DFT results

Within revPBE+D3(BJ), Ga$_{5}$AlN$_{6}$ (space group No. 8) (uniaxial [010] strain of -3.6%, laterally clamped) is found to have a hole mass (harmonic mean over directions) of 0.498 m_e.

InGaNSb (space group No. 25) was studied in MACE-MPA-0 (machine-learned potential) (remark: doubtful: it relaxed to a cell whose proportions differ from the given one's by over 8%), where its volume equals 22 Å³ per atom.

KNaMnO$_{2}$ (space group No. 66) was studied in r²SCAN, where its largest spin moment on one atom equals 4.300 μB.

Within r²SCAN, Ta$_{3}$Zr$_{2}$C$_{5}$ (space group No. 139) is found to have a volume of 12 Å³ per atom.

Within GGA-PBE, cubic lead zirconate (space group No. 221) (relaxed from Pm-3m) is found to have a transverse speed of sound in a polycrystal of 3.146 km/s and an elastic Debye temperature of 426.6 K.

Within GGA-PBE, cubic tungsten trioxide (uniaxial [001] strain of +2%, laterally clamped) (remark: without LO-TO splitting) is found to have a top optical phonon of 541 cm⁻¹.

Ba$_{2}$La$_{2}$V$_{4}$O$_{11}$ (space group No. 65) was studied in r²SCAN, where its calculated gap between filled and empty bands at the mesh's k-points, which can be wider than the band gap (0 if under 0.1 eV) equals 0.00 eV.

TiCoAl2 (space group Pmn21) was studied in GGA-PBEsol, where its volume equals 14 Å³ per atom.

Mg$_{2}$SnPBr$_{3}$ (space group No. 123) was studied in SevenNet-l3i5 (machine-learned potential), where its bulk modulus equals 52 GPa.

NbPtSe$_{4}$ (space group No. 12) was studied in vdW-DF2, where its energy of formation equals -0.5 eV per atom.

Within LDA, VSnS2Se2 (space group P3m1) (remark: doubtful: it includes the strain energy of another functional's geometry) is found to have an energy of formation of -0.5 eV per atom.

cubic SrZrO3 (space group Pm-3m) (+1% biaxial strain in the (111) plane) was studied in TPSS, where its mean electron mass equals 0.50 electron masses.

Li$_{4}$Mn$_{3}$ZnO$_{8}$ (space group No. 12) was studied in PBE+U, where its lattice constant a equals 10.12 Å, its lattice constant b equals 6.057 Å, its lattice constant c equals 6.038 Å and its β of the conventional cell equals 125.8 °.

scandium aluminate (space group No. 161) (ε$_{biax}$ = +3% in the (0001) plane, all other strains zero) was studied in HSEsol, where its calculated smallest direct gap equals 6.404 eV.

Li$_{8}$S (space group No. 71) (in the Ag$_{8}$S lattice) was studied in GGA-PBEsol, where its density of states within about 0.2 eV of the Fermi level equals 0.238 states/eV per atom.

SnSi3Ge4 (space group P-43m) (+2% biaxial strain in the (001) plane) was studied in MACE-MPA-0 (machine-learned potential) (remark: without LO-TO splitting), where its top optical phonon equals 290 cm⁻¹.